Simulation summary

Compound	Space group	Case	Functional	E_vac − EF [eV]
BaSrGa3Al	P3m1	(11-20) surface, 6.6 Å film	DFT-LDA	3.0